Computed values

| Compound | Symmetry | Theory | Remark | Energy of mixing ΔE_mix (reference states: MgFePd₆ and ZnFePd₆, both in space group P4/mmm) [meV/atom] |
|---|---|---|---|---|
| MgZnFe₂Pd₁₂ | I4/mmm | TM | doubtful: it includes the strain energy of another functional's geometry | 1.212 |